Simulation summary

crystal, system, theory, remark, arsenic-75 hyperfine tensor eigenvalue with the smallest absolute value [MHz], ⁷⁵As A-tensor principal value (second largest in magnitude) [MHz], largest-magnitude principal value of the ⁷⁵As hyperfine tensor [MHz]
zinc-blende GaAs, "Cr on the Ga site (Cr_Ga), charge 0, spin 3/2, about C3v symmetry, nucleus: As with 4 Ga at 2.45 Å, 6.25 Å from the atom with the most spin, mean of 3 alike", HSE, the isotropic part lacks core polarization; in a test radical the isotropic part was over 25% off the all-electron value, 4.37, 5.42, 5.50